Computed values

an adatom of Ni on free-standing monolayer WSe2 (2H) under 4% biaxial tension | dielectric-dependent range-separated hybrid r²SCAN | equilibrium charge state at midgap 0.00 e | highest thermodynamically stable charge state 1 e | smallest stable q (signed) 0.00 e